PBEsol run on LiYAuAl (space group #216) (remark: doubtful) finished: static permittivity = 26.9
PBEsol run on CaZn2SeO6 (space group #146) finished: static permittivity = 17.6